compound, space group, system, functional, "distance from Ti to its nearest atom (at the core, charge 0) [Å]", "Löwdin charge of Ti (at the core, charge 0) [e]", distance of its best site from the core's centre (charge 0) [Å], excess Voronoi volume of its best site in the clean core (charge 0) [%]
C, Fd-3m, "Ti on C's site at the 90° Shockley partial, Burgers vector 1/6⟨112⟩, line along ⟨110⟩, glide plane (111), core structure: glide set, with the double-period reconstruction, one defect per 10.1 Å of line", r2SCAN, 1.87, 0.95, 2.3, 9.0